Within TASK on r²SCAN+rVV10 geometries, the short-circuited Pt/o-Hf0.5Zr0.5O2/Pt heterostructure (polar Pca2_1 phase, all layers (111)-oriented) (6 cation planes thick, ordered alloy, fcc Pt strained to fit the film, abrupt single-domain model, polarization counted from cubic fluorite, with W in place of all the outermost cations and 1 O added for each outermost cation at its top interface, polarized toward the top interface) (remark: not checked against measurements; an electrode reconstructed; the film became distorted at an interface; an electrode reconstructed in the reference capacitor) is found to have an n-type Schottky barrier shift at the top interface with respect to the stoichiometric case of -0.63 eV. Within LDA on r²SCAN+rVV10 geometries, (001)-oriented polar orthorhombic HfO2 (space group Pca2_1) between short-circuited (110)-oriented molybdenum electrodes (8 cation planes thick, bcc Mo strained to fit the film, abrupt single-domain model, polarization counted from cubic fluorite, with 1/2 H added for each outermost cation at its top interface, polarized away from the top interface) (remark: not checked against measurements) is found to have an n-type Schottky barrier shift at the top interface with respect to the stoichiometric case of -0.11 eV.